Simulation summary

wurtzite GaN in P63mc, Tc on Ga's site, charge +1, spin 1/2, about Cs symmetry, nucleus: Ga with 4 N at 1.93 to 1.97 Å, 3.26 Å from the atom with the most spin, mean of 2 alike by HSE06 -> CQ(⁶⁹Ga) 11.8 MHz, EFG asymmetry (Vxx − Vyy)/Vzz 0.24, local spin population from Voronoi analysis 0.002 electrons, p-orbital spin population in the atom's PAW sphere 0.002 electrons